Calculated properties

At the PBEsol level, F at the Σ5 (210)[001] symmetric tilt grain boundary in bcc Mo (one solute atom per 0.89 nm²) (remark: only its sign in r2SCAN was checked against measurements) shows a Rice-Wang change in the work of separation per solute atom (negative if embrittling) (solute at its most stable site on either fracture surface) of -3.29 eV.

At the r2SCAN level, substitutional S on the Ni site at the NiAl(110)/Ru(0001) coincidence interface (area per solute 0.93 nm², surface cell ratio 8:15, relative rotation 30°, residual Ru strain -0.2% / -2.2%) (remark: this method missed its lab check; an idealized interface, with no sites tried inside the Ru; the conductor would break within itself first) shows a Rice-Wang change in the work of separation per solute atom (negative if embrittling) (solute on the Ru fracture surface) of -2.24 eV and a change in the work of separation per area (solute on the Ru fracture surface) of -0.39 J/m².

According to RPBE, fcc Cu symmetric tilt Σ5 (210)/[001] GB with Ta solute (solute concentration at the boundary of 1 atom/0.86 nm²) (remark: only its sign in r2SCAN was checked against measurements) has a Rice-Wang change in the work of separation per solute atom (negative if embrittling) (solute at its most stable site on either fracture surface) of -0.01 eV.

According to r2SCAN, Al-site Co at the [1-10] symmetric tilt Σ3 (111) grain boundary in CsCl-type RhAl (solute concentration at the boundary of 1 atom/0.61 nm²) (remark: not checked against measurements; the fracture surfaces are metastable) has a Rice-Wang change in the work of separation per solute atom (negative if embrittling) (solute left where the cleavage finds it) of 0.55 eV, a change in the work of separation per area (solute left where the cleavage finds it) of 0.14 J/m² and a free-surface segregation energy from a substitutional site in bulk RhAl (negative if bound) (solute left where the cleavage finds it) of 0.29 eV.

According to r2SCAN, B at the (10-11)[1-210] symmetric tilt grain boundary in hcp Ru (one solute atom per 0.66 nm²) (remark: only its sign was checked against measurements) has a Rice-Wang change in the work of separation per solute atom (negative if embrittling) (solute at its most stable site on either fracture surface) of -1.76 eV and a change in the work of separation per area (solute at its most stable site on either fracture surface) of -0.43 J/m².

At the PBEsol level, Ta segregated to the coincidence interface between Mo(110) and TiN(001) (one impurity atom per 0.84 nm², near-coincidence match of 12:10 surface cells, in-plane rotation 26.2°, misfit accommodated by straining TiN -1.9% and -4.1%) (remark: the same calculation in r2SCAN missed its lab check; an idealized interface, with no sites tried inside the TiN; the fracture surfaces are metastable) shows a Rice-Wang change in the work of separation per solute atom (negative if embrittling) (solute on the TiN fracture surface) of 5.31 eV.

According to RPBE, N at the coincidence interface of Mo(110) with bcc Ta(110) (one solute atom per 0.63 nm², matched at 9:8 surface cells, rotated by 19.5°, Ta strained by 1.1% and 1.1%) (remark: the same calculation in r2SCAN missed its lab check; an idealized interface, with no sites tried inside the Ta; an atom of the conductor has entered the other material) has a Rice-Wang change in the work of separation per solute atom (negative if embrittling) (solute on the Mo fracture surface) of -0.53 eV.

At the r2SCAN level, P substituting for Ni at the Σ5 (210)[001] symmetric tilt grain boundary in CsCl-type NiAl (one solute atom per 0.73 nm²) (remark: not checked against measurements; the host has moments that may be an artifact) shows a Rice-Wang change in the work of separation per solute atom (negative if embrittling) (solute left where the cleavage finds it) of -1.44 eV, a change in the work of separation per area (solute left where the cleavage finds it) of -0.31 J/m² and a free-surface segregation energy from a substitutional site in bulk NiAl (negative if bound) (solute left where the cleavage finds it) of -2.93 eV.

According to RPBE, P-doped Σ3 (112)[1-10] symmetric tilt grain boundary of fcc Ir (solute concentration at the boundary of 1 atom/0.72 nm²) (remark: only its sign in r2SCAN was checked against measurements) has a Rice-Wang change in the work of separation per solute atom (negative if embrittling) (solute left where the cleavage finds it) of -2.34 eV.

At the PBEsol level, grain-boundary H in fcc Rh, S11 (113)[1-10] symmetric tilt boundary (solute concentration at the boundary of 1 atom/0.84 nm²) (remark: only its sign in r2SCAN was checked against measurements) shows a Rice-Wang change in the work of separation per solute atom (negative if embrittling) (solute at its most stable site on either fracture surface) of -0.63 eV.